formula & space group & system & measured & functional & remark & total magnetic moment per atom [Bohr magnetons per atom] \\
\hline
CrAsSiO & P4/nmm, No. 129 & - & - & AM05 & - & 0.00 \\
OsSmGe$_{3}$ & I4mm, No. 107 & lattice fixed to that of LaOsGe$_{3}$ & - & PBEsol+SOC & - & 1.11 \\
FeCu$_{2}$I$_{4}$ & I-42m, No. 121 & - & - & PBEsol+SOC & - & 0.00 \\
TiCaF$_{5}$ & C2/c, No. 15 & - & - & DFT-r2SCAN & - & 0.14 \\
Au$_{4}$Pd$_{6}$EuLa & Immm, No. 71 & - & - & DFT-HSE06 & - & 0.58 \\
GaInMn$_{6}$C$_{2}$ & Fm-3m, No. 225 & uniaxial [001] strain of +2% & - & DFT-PBEsol & - & 0.83 \\
NaRuO3 & R-3c & - & - & DFT-HSE06 & - & 0.00 \\
PtCo$_{2}$ & P-3m1, No. 164 & - & - & DFT-PBEsol & - & 1.25 \\
Ga$_{2}$FeS$_{4}$ & P-42m, No. 111 & - & - & DFT-r2SCAN & not the ground state & 0.57 \\
Co5Al4Si & P4/mmm & - & - & PBEsol+SOC & - & 0.11 \\
Mn$_{2}$CdNAs & Cmcm, No. 63 & - & - & DFT-PBEsol & - & 0.00 \\
Fe$_{4}$ZrMg & F-43m, No. 216 & - & - & optB88-vdW & - & 0.99 \\
Ni$_{2}$Co$_{2}$Mn & C2/m, No. 12 & - & - & DFT (LDA) & - & 0.68 \\
AlCo$_{2}$Ti & Fm-3m, No. 225 & lattice fixed to that of TiAg$_{2}$Al & unstrained AlCo2Ti (L2_1, Fm-3m): saturation moment per atom = 0.177 μB & WC & - & 0.28 \\
Cu$_{3}$Ni$_{2}$Zr & P6/mmm, No. 191 & lattice fixed to that of ZrNi$_{2}$Zn$_{3}$ & - & DFT-PBEsol & - & 0.00 \\
ilmenite-type NiMnO$_{3}$ & - & (0001) in-plane biaxial strain of -1% & unstrained NiMnO3 (ilmenite, R-3): saturation moment per atom = 0.14 μB (approximate, per formula unit) & DFT-PBEsol & - & 0.20 \\